Computed values

We ran r2SCAN with HSE06 band edges on F at an interstitial site (F_i) in bixbyite diindium trioxide (space group Ia-3, no. 206) (remark: further charges may be stable) and found that its zero-phonon transition energy for electron capture by the q = 0 defect is 1.48 eV, its d_FC (electron capture, initial charge state 0) is 1.12 eV, its ⟨ħω⟩ (e⁻ capture, initial q = 0) is 40 meV, its S (Huang–Rhys, lower bound) for e⁻ capture at q = 0 is 28.3 and its classical barrier for electron capture by multiphonon emission at a center of charge 0 is 0.03 eV.